First-principles data

Q: What does PET-OMat-S (machine-learned potential) give for HfGe3Si2N8 [R3m]?
A: The ΔHf is -0.44 eV per atom.

Task: estimate the SCAN result for the platinum cobalt nickel silicide PtCoNi2Si2 [P4mm] (remark: doubtful: it includes the strain energy of another functional's geometry).
Answer: ΔHf -0.54 eV per atom

Q: What does HSE give for ordered Ta0.5Nb0.5Mo3 [P4/mmm]?
A: The ΔHf is -0.11 eV per atom.

Task: estimate the mBEEF result for HfNbAg [P4/nmm].
Answer: ΔHf -0.11 eV per atom

Task: estimate the r2SCAN+SOC result for intermetallic ZnCuAl [Ama2].
Answer: ΔHf -0.10 eV per atom

Task: estimate the PET-MAD-S 1.6+D3(BJ) (machine-learned potential) result for Cd3Hg2Zn3S8 [P3m1].
Answer: ΔHf -0.75 eV per atom

Task: estimate the r²SCAN result for Cu3AsTe2Se2 [C2].
Answer: ΔHf -0.12 eV per atom

Task: estimate the RPA@r2SCAN result for intermetallic Ti3RePd2 [P4/mmm].
Answer: ΔHf -0.53 eV per atom

Q: What does BEEF-vdW give for HfZr2MoN4 [Pmmm]?
A: The ΔHf is -1.29 eV per atom.

Task: estimate the HSE result for intermetallic TiAg2 [P4/nmm] (remark: doubtful: it includes the strain energy of another functional's geometry).
Answer: ΔHf -0.02 eV per atom

Task: estimate the r²SCAN result for Ti2TaNbN4 [I4/mmm].
Answer: ΔHf -1.52 eV per atom

Task: estimate the PET-OMAD-S (machine-learned potential) result for ordered CuS0.5Te0.5 [R3m].
Answer: ΔHf -0.10 eV per atom